Computed values

* Ba3PtAl10O20 (space group C2/m), mobile holes (h⁺): HSE06 + spin-orbit coupling highest power factor over relaxation time (300 K) 6.3 ×10¹⁰ W/(m K² s), highest power factor over relaxation time (600 K) 7.3 ×10¹⁰ W/(m K² s), highest power factor over relaxation time (900 K) 6.7 ×10¹⁰ W/(m K² s)
* KSmTe2 (space group R-3m), mobile holes (h⁺): HSE06 highest power factor over relaxation time (300 K) 8.6 ×10¹⁰ W/(m K² s), highest power factor over relaxation time (600 K) 22 ×10¹⁰ W/(m K² s), highest power factor over relaxation time (900 K) 34 ×10¹⁰ W/(m K² s)
* Ag2HgSiSe4 (space group I-42m), electron carriers: r2SCAN + spin-orbit coupling (remark: The undoped crystal's own electrons and holes change the coefficient by 10 μV/K or more up to 10¹⁸ per cm³ at 600 K and up to 10¹⁹ at 900 K, and the second set's often at heavier doping and lower temperature too. Those values hang on the gap, and on giving electrons and holes the same relaxation time. r2SCAN usually makes a gap too narrow. HSE06 gives these bands a gap of 0.94 eV) highest power factor over relaxation time (300 K) 1.1 ×10¹⁰ W/(m K² s), highest power factor over relaxation time (600 K) 5.3 ×10¹⁰ W/(m K² s), highest power factor over relaxation time (900 K) 14 ×10¹⁰ W/(m K² s)
* AgZn2GaSe4 (space group I-42m), electron carriers: HSE06 + spin-orbit coupling highest power factor over relaxation time (300 K) 1.4 ×10¹⁰ W/(m K² s), highest power factor over relaxation time (600 K) 3.9 ×10¹⁰ W/(m K² s), highest power factor over relaxation time (900 K) 7.0 ×10¹⁰ W/(m K² s)
* Ba6Sc2W3O18 (space group R-3m), holes: r2SCAN + spin-orbit coupling highest power factor over relaxation time (300 K) 23 ×10¹⁰ W/(m K² s), highest power factor over relaxation time (600 K) 34 ×10¹⁰ W/(m K² s), highest power factor over relaxation time (900 K) 37 ×10¹⁰ W/(m K² s)
* MgScRhO4 (space group Imma), electron carriers: HSE06 + spin-orbit coupling highest power factor over relaxation time (300 K) 12 ×10¹⁰ W/(m K² s), highest power factor over relaxation time (600 K) 35 ×10¹⁰ W/(m K² s), highest power factor over relaxation time (900 K) 57 ×10¹⁰ W/(m K² s)
* AgSb(SO4)2 (space group R-3), mobile holes (h⁺): HSE06 + spin-orbit coupling highest power factor over relaxation time (300 K) 24 ×10¹⁰ W/(m K² s), highest power factor over relaxation time (600 K) 22 ×10¹⁰ W/(m K² s), highest power factor over relaxation time (900 K) 18 ×10¹⁰ W/(m K² s)
* GaAl2P3 (space group Cc), electrons: HSE06 + spin-orbit coupling highest power factor over relaxation time (300 K) 9.2 ×10¹⁰ W/(m K² s), highest power factor over relaxation time (600 K) 25 ×10¹⁰ W/(m K² s), highest power factor over relaxation time (900 K) 47 ×10¹⁰ W/(m K² s)
* La4N2S3 (space group C2/m), mobile holes (h⁺): r2SCAN + spin-orbit coupling highest power factor over relaxation time (300 K) 9.9 ×10¹⁰ W/(m K² s), highest power factor over relaxation time (600 K) 25 ×10¹⁰ W/(m K² s), highest power factor over relaxation time (900 K) 31 ×10¹⁰ W/(m K² s)
* Ba3ZnPtO6 (space group R-3c), electron carriers: HSE06 + spin-orbit coupling (remark: The electrons are so heavy that they may hop rather than move in bands, which the calculation assumes) highest power factor over relaxation time (300 K) 11 ×10¹⁰ W/(m K² s), highest power factor over relaxation time (600 K) 15 ×10¹⁰ W/(m K² s), highest power factor over relaxation time (900 K) 15 ×10¹⁰ W/(m K² s)
* YMgAl (space group P-62m), mobile holes (h⁺): r2SCAN + spin-orbit coupling (remark: The undoped crystal's own electrons and holes change the coefficient by 10 μV/K or more up to 10²¹ per cm³ at 300 K, up to 10²¹ at 600 K and up to 10²¹ at 900 K, and the second set's often at heavier doping and lower temperature too. Those values, of which some even have their sign reversed, hang on the overlap, and on giving electrons and holes the same relaxation time. r2SCAN can close a real gap. HSE06 gives these bands no gap) highest power factor over relaxation time (300 K) 1.8 ×10¹⁰ W/(m K² s), highest power factor over relaxation time (600 K) 4.1 ×10¹⁰ W/(m K² s), highest power factor over relaxation time (900 K) 4.1 ×10¹⁰ W/(m K² s)
* CuGa5S8 (space group P-42m), electrons: r2SCAN + spin-orbit coupling highest power factor over relaxation time (with a coefficient of at least 100 microvolt per K, 300 K) 2.0 ×10¹⁰ W/(m K² s), highest power factor over relaxation time (with a coefficient of at least 100 microvolt per K, 600 K) 15 ×10¹⁰ W/(m K² s), highest power factor over relaxation time (with a coefficient of at least 100 microvolt per K, 900 K) 33 ×10¹⁰ W/(m K² s)
* Tl2GeS3 (space group P-1), electron carriers: HSE06 + spin-orbit coupling highest power factor over relaxation time (300 K) 17 ×10¹⁰ W/(m K² s), highest power factor over relaxation time (600 K) 36 ×10¹⁰ W/(m K² s), highest power factor over relaxation time (900 K) 45 ×10¹⁰ W/(m K² s)
* SrAg2O2 (space group I41/amd), mobile holes (h⁺): r2SCAN + spin-orbit coupling highest power factor over relaxation time (300 K) 8.7 ×10¹⁰ W/(m K² s), highest power factor over relaxation time (600 K) 16 ×10¹⁰ W/(m K² s), highest power factor over relaxation time (900 K) 19 ×10¹⁰ W/(m K² s)
* Ba2SeS (space group R-3m), mobile holes (h⁺): HSE06 + spin-orbit coupling highest power factor over relaxation time (300 K) 21 ×10¹⁰ W/(m K² s), highest power factor over relaxation time (600 K) 49 ×10¹⁰ W/(m K² s), highest power factor over relaxation time (900 K) 69 ×10¹⁰ W/(m K² s)
* BaSeF6 (space group R-3m), holes: r2SCAN + spin-orbit coupling highest power factor over relaxation time (300 K) 16 ×10¹⁰ W/(m K² s), highest power factor over relaxation time (600 K) 31 ×10¹⁰ W/(m K² s), highest power factor over relaxation time (900 K) 34 ×10¹⁰ W/(m K² s)
* chalcopyrite ZnGeSb2 (space group I-42d), electron carriers: HSE06 + spin-orbit coupling highest power factor over relaxation time (with a coefficient of at least 100 microvolt per K, 300 K) 12 ×10¹⁰ W/(m K² s), highest power factor over relaxation time (with a coefficient of at least 100 microvolt per K, 600 K) 47 ×10¹⁰ W/(m K² s)
* Ba2Ca2Sb2S (space group I4/mmm), mobile holes (h⁺): r2SCAN + spin-orbit coupling (remark: The undoped crystal's own electrons and holes change the coefficient by 10 μV/K or more up to 10¹⁹ per cm³ at 900 K, and the second set's often at heavier doping and lower temperature too. Those values hang on the gap, and on giving electrons and holes the same relaxation time. r2SCAN usually makes a gap too narrow. HSE06 gives these bands a gap of 0.88 eV) highest power factor over relaxation time (300 K) 6.4 ×10¹⁰ W/(m K² s), highest power factor over relaxation time (600 K) 14 ×10¹⁰ W/(m K² s), highest power factor over relaxation time (900 K) 20 ×10¹⁰ W/(m K² s)
* Mg4SnGe (space group R-3m), mobile holes (h⁺): HSE06 + spin-orbit coupling highest power factor over relaxation time (300 K) 6.4 ×10¹⁰ W/(m K² s), highest power factor over relaxation time (600 K) 22 ×10¹⁰ W/(m K² s), highest power factor over relaxation time (900 K) 45 ×10¹⁰ W/(m K² s)
* BaAl2Sb2O7 (space group R32), electron carriers: HSE06 + spin-orbit coupling highest power factor over relaxation time (300 K) 15 ×10¹⁰ W/(m K² s), highest power factor over relaxation time (600 K) 28 ×10¹⁰ W/(m K² s), highest power factor over relaxation time (900 K) 40 ×10¹⁰ W/(m K² s)
* PrAgSn (space group P63mc), electron carriers: HSE06 highest power factor over relaxation time (300 K) 3.0 ×10¹⁰ W/(m K² s), highest power factor over relaxation time (600 K) 10 ×10¹⁰ W/(m K² s), highest power factor over relaxation time (900 K) 16 ×10¹⁰ W/(m K² s)
* Mg5Pd10Si16 (space group F-43m), electron carriers: r2SCAN + spin-orbit coupling (remark: The undoped crystal's own electrons and holes change the coefficient by 10 μV/K or more up to 10²¹ per cm³ at 300 K, up to 10²¹ at 600 K and up to 10²¹ at 900 K, and the second set's often at heavier doping and lower temperature too. Those values hang on the overlap, and on giving electrons and holes the same relaxation time. HSE06 gives these bands no gap) highest power factor over relaxation time (300 K) 19 ×10¹⁰ W/(m K² s), highest power factor over relaxation time (600 K) 14 ×10¹⁰ W/(m K² s), highest power factor over relaxation time (900 K) 10 ×10¹⁰ W/(m K² s)
* Ga2Te3 (space group Imm2), electrons: HSE06 + spin-orbit coupling highest power factor over relaxation time (300 K) 15 ×10¹⁰ W/(m K² s), highest power factor over relaxation time (600 K) 50 ×10¹⁰ W/(m K² s), highest power factor over relaxation time (900 K) 90 ×10¹⁰ W/(m K² s)
* CuCd2InS4 (space group I-42m), mobile holes (h⁺): HSE06 + spin-orbit coupling highest power factor over relaxation time (300 K) 17 ×10¹⁰ W/(m K² s), highest power factor over relaxation time (600 K) 43 ×10¹⁰ W/(m K² s), highest power factor over relaxation time (900 K) 63 ×10¹⁰ W/(m K² s)
* thorium(IV) silicate (ThSiO4) (space group P21/c), mobile holes (h⁺): r2SCAN + spin-orbit coupling highest power factor over relaxation time (300 K) 7.5 ×10¹⁰ W/(m K² s), highest power factor over relaxation time (600 K) 12 ×10¹⁰ W/(m K² s), highest power factor over relaxation time (900 K) 14 ×10¹⁰ W/(m K² s)
* CaGa2As2 (space group R-3m), electron carriers: HSE06 + spin-orbit coupling highest power factor over relaxation time (300 K) 17 ×10¹⁰ W/(m K² s), highest power factor over relaxation time (600 K) 46 ×10¹⁰ W/(m K² s), highest power factor over relaxation time (900 K) 82 ×10¹⁰ W/(m K² s)
* Mg3ZnO4 (space group P4/mmm), holes: HSE06 + spin-orbit coupling highest power factor over relaxation time (300 K) 16 ×10¹⁰ W/(m K² s), highest power factor over relaxation time (600 K) 29 ×10¹⁰ W/(m K² s), highest power factor over relaxation time (900 K) 41 ×10¹⁰ W/(m K² s)
* La2SiO4(CN2) (space group P-1), mobile holes (h⁺): HSE06 + spin-orbit coupling highest power factor over relaxation time (300 K) 12 ×10¹⁰ W/(m K² s), highest power factor over relaxation time (600 K) 22 ×10¹⁰ W/(m K² s), highest power factor over relaxation time (900 K) 32 ×10¹⁰ W/(m K² s)
* grumiplucite (Bi2HgS4) (space group C2/m), electrons: HSE06 + spin-orbit coupling highest power factor over relaxation time (with a coefficient of at least 100 microvolt per K, 300 K) 2.5 ×10¹⁰ W/(m K² s)
* Cd2Sn2Sb3P (space group C2), holes: HSE06 + spin-orbit coupling highest power factor over relaxation time (300 K) 4.5 ×10¹⁰ W/(m K² s), highest power factor over relaxation time (600 K) 15 ×10¹⁰ W/(m K² s), highest power factor over relaxation time (900 K) 30 ×10¹⁰ W/(m K² s)
* Hg2SnSe4 (space group I-4), mobile holes (h⁺): r2SCAN + spin-orbit coupling (remark: The undoped crystal's own electrons and holes change the coefficient by 10 μV/K or more up to 10¹⁸ per cm³ at 600 K and up to 10¹⁹ at 900 K, and the second set's often at heavier doping and lower temperature too. Those values, of which some even have their sign reversed, hang on the gap, and on giving electrons and holes the same relaxation time. r2SCAN usually makes a gap too narrow. HSE06 gives these bands a gap of 0.91 eV) highest power factor over relaxation time (300 K) 8.4 ×10¹⁰ W/(m K² s), highest power factor over relaxation time (600 K) 30 ×10¹⁰ W/(m K² s), highest power factor over relaxation time (900 K) 53 ×10¹⁰ W/(m K² s)
* In3AsSe3 (space group Pmn21), electron carriers: HSE06 + spin-orbit coupling highest power factor over relaxation time (300 K) 1.4 ×10¹⁰ W/(m K² s), highest power factor over relaxation time (600 K) 3.7 ×10¹⁰ W/(m K² s), highest power factor over relaxation time (900 K) 6.5 ×10¹⁰ W/(m K² s)